First-principles data

| crystal | symmetry | system | method | remark | result |
|---|---|---|---|---|---|
| Zr3S2Se3Te | Cm, No. 8 | 2D sheet, 1L nanosheet | r2SCAN+D3(BJ) | - | theoretical bandgap energy 0.35 eV |
| Ga2ZnPdLa(100) slab | I-4m2, No. 119 | 8.7-Å-thick slab | hybrid DFT (HSE06) | - | N(E) within ~0.2 eV of E_F 0.390 states/eV per atom |
| Co4Fe2Si3Ge | Pmm2, No. 25 | - | DFT-PBEsol | - | average distance between Si and its 6 nearest neighbours 2.372 Å |
| Mn2B | I4/mcm, No. 140 | magnesium-for-manganese substitution (Mg_Mn), 1/16 substitution | DFT (r2SCAN) | doubtful | N(E) within ~0.4 eV of E_F 0.423 states/eV per atom; DOS spin polarization near E_F -20.07 %; net spin magnetization integrated over the cell 6.346 μB; largest local magnetic moment (spin contribution) 2.904 μB |
| TbIr2Si2 | I4/mmm | (100) surface, 8.1 Å film | PET-OMat-S (machine-learned potential) | - | surface energy per unit area 1.96 J m⁻² |
| Ni2Mo(10-11) slab | P6/mmm, No. 191 | 10.2-Å-thick slab | GAM | - | theoretical bandgap energy 0.00 eV |
| In2PSb | P21/m | - | DFT-PBEsol | - | volume 23.5 Å³/atom |
| CaCo4In6 | I-42m | (001) surface, 4.8 Å film | hybrid DFT (HSE06) | doubtful: it includes the strain energy of another functional's geometry | surface energy per unit area 1.00 J m⁻² |